Calculations on HfSc7As4 (space group I-42m) with r2SCAN yield an average volume per atom of 19.9 Å³ per atom.